crystal & symmetry & measured & theory & result \\
\hline
Ba₂ScTaO₆ & Amm2 & - & PBE & length of lattice vector a 8.393 Å; b lattice parameter 5.876 Å; cell parameter along the c axis 5.888 Å; mass density 6.822 g/cm3; mean distance to the closest neighbouring atom 2.167 Å \\
Li2AgNbO4 & P-6m2 & - & PBEsol & length of lattice vector a 3.502 Å; cell parameter along the c axis 9.589 Å; mass density 4.542 g/cm3; mean distance to the closest neighbouring atom 1.991 Å \\
elpasolite Rb₂NaFeF₆ & - & a = 8.462 Å (elpasolite) & PBE+U & length of lattice vector a 8.614 Å \\
ordered NiSi₀.₅Ge₀.₅ & Pmc2₁ & - & PBE & length of lattice vector a 3.405 Å; b lattice parameter 5.755 Å; cell parameter along the c axis 5.300 Å; mass density 6.974 g/cm3; mean distance to the closest neighbouring atom 2.319 Å \\